Computed values

Calculations on Cl substituting for Ni at the (101) twin boundary in MnP-type NiSi (substituting on the most compressed Ni site, one solute atom per 1.01 nm²) with r2SCAN (remark: not checked against measurements; the solute relaxes over 1 Å off that site) yield an E_seg relative to a substitutional site in bulk NiSi (negative if bound) of -2.46 eV.